compound & symmetry & case & method & remark & defect formation energy [eV] \\
\hline
BLaNi$_{3}$Pd & P6/mmm & neutral vacancy on the La sublattice (VLa) (18-fold site), 36-atom cell, from the pure elements & r2SCAN+rVV10+SOC & doubtful: it includes the strain energy of another functional's geometry & 3.1 \\